Within r²SCAN, SrMg4Au [Pmma] is found to have a states at Fermi level with spin-orbit coupling of 0.44 per eV per atom.
Rh3In2Sn [P-3m1] was studied in r²SCAN, where its states at Fermi level with spin-orbit coupling equals 0.64 per eV per atom.
Within r²SCAN, Sc$_{4}$IrTe [Pnma] is found to have a states at Fermi level with spin-orbit coupling of 0.69 per eV per atom.
Within r2SCAN+rVV10, SrCaIrZn [R3m] is found to have a states at Fermi level with spin-orbit coupling of 0.79 per eV per atom.
Y$_{5}$Ir$_{2}$Pb [I4/mcm] was studied in r²SCAN, where its states at Fermi level with spin-orbit coupling equals 0.86 per eV per atom.
PdPtCuGe [F-43m] was studied in r²SCAN, where its states at Fermi level with spin-orbit coupling equals 0.46 per eV per atom.
TlAg$_{2}$MnCl$_{6}$ [P1] was studied in r2SCAN+U+rVV10, where its states at Fermi level with spin-orbit coupling equals 0.19 per eV per atom.
Within r2SCAN+rVV10, Y$_{5}$ZnTe$_{4}$ [I4/m] is found to have a states at Fermi level with spin-orbit coupling of 0.33 per eV per atom.
Th6Mn23-type Yb$_{6}$Fe$_{23}$ [Fm-3m] was studied in r²SCAN, where its states at Fermi level with spin-orbit coupling equals 1.34 per eV per atom.
AuGeTe [Pca2$_{1}$] was studied in r²SCAN, where its states at Fermi level with spin-orbit coupling equals 0.48 per eV per atom.
Ca$_{3}$Zr$_{2}$TaN$_{6}$ [C2/m] was studied in r²SCAN, where its states at Fermi level with spin-orbit coupling equals 0.15 per eV per atom and its cohesive energy with spin-orbit coupling equals 6.14 eV/atom.
HfIr2 [C2/m] was studied in r²SCAN, where its states at Fermi level with spin-orbit coupling equals 0.41 per eV per atom and its cohesive energy with spin-orbit coupling equals 7.13 eV/atom.
Within r²SCAN, Hf5Zn4Al [P4/mmm] is found to have a states at Fermi level with spin-orbit coupling of 0.37 per eV per atom and a cohesive energy with spin-orbit coupling of 4.20 eV/atom.
Within r2SCAN+U+rVV10, TlV$_{2}$Cl$_{8}$ [C2/m] is found to have a states at Fermi level with spin-orbit coupling of 0.46 per eV per atom.
Pt$_{2}$CuAg [R-3m] was studied in r²SCAN, where its states at Fermi level with spin-orbit coupling equals 0.40 per eV per atom.
Within r²SCAN, La$_{2}$Ru$_{2}$GaSn [Cm] is found to have a states at Fermi level with spin-orbit coupling of 0.69 per eV per atom.
Y5Te7 [C2/m] was studied in r2SCAN+rVV10, where its states at Fermi level with spin-orbit coupling equals 0.23 per eV per atom.
Ca$_{2}$Cu$_{4}$InSn$_{3}$ [P-4m2] was studied in r²SCAN, where its states at Fermi level with spin-orbit coupling equals 0.37 per eV per atom.
Ti$_{4}$NbSiSb$_{2}$ [I4/mcm] was studied in r²SCAN, where its states at Fermi level with spin-orbit coupling equals 0.76 per eV per atom.
La$_{3}$Ag$_{2}$Au [Cmmm] was studied in r²SCAN, where its states at Fermi level with spin-orbit coupling equals 0.76 per eV per atom.
Sr$_{4}$PtAg [C2/c] was studied in r²SCAN, where its states at Fermi level with spin-orbit coupling equals 0.61 per eV per atom.
Within r²SCAN, Nb2W3 [I4/mmm] is found to have a states at Fermi level with spin-orbit coupling of 0.45 per eV per atom and a cohesive energy with spin-orbit coupling of 7.14 eV/atom.
TaRuRhGe [I-4m2] was studied in r²SCAN, where its states at Fermi level with spin-orbit coupling equals 0.19 per eV per atom.
Ca$_{3}$BiTe$_{4}$ [I4/mmm] was studied in r2SCAN+rVV10, where its states at Fermi level with spin-orbit coupling equals 0.10 per eV per atom.
PdAgSb4 [P21/c] was studied in r²SCAN, where its states at Fermi level with spin-orbit coupling equals 0.50 per eV per atom.
BaPt$_{5}$Ga$_{3}$ [Cmcm] was studied in r²SCAN, where its states at Fermi level with spin-orbit coupling equals 0.33 per eV per atom.
Within r2SCAN+rVV10, Li$_{2}$BaSb$_{2}$ [I4/mmm] is found to have a states at Fermi level with spin-orbit coupling of 0.014 per eV per atom.
Within r²SCAN, SrCaAu$_{3}$ [Cmcm] is found to have a states at Fermi level with spin-orbit coupling of 0.41 per eV per atom.
HfTiCu2Ge4 [P4mm] was studied in r²SCAN, where its states at Fermi level with spin-orbit coupling equals 0.44 per eV per atom.
Fe$_{3}$InSn$_{5}$ [P6/mmm] was studied in r²SCAN, where its states at Fermi level with spin-orbit coupling equals 0.39 per eV per atom.
Within r²SCAN, SnAs$_{2}$Se$_{4}$ [Cmcm] is found to have a states at Fermi level with spin-orbit coupling of 0.007 per eV per atom.
Within r²SCAN, YFeIrGe$_{2}$ [I-4m2] is found to have a states at Fermi level with spin-orbit coupling of 0.58 per eV per atom.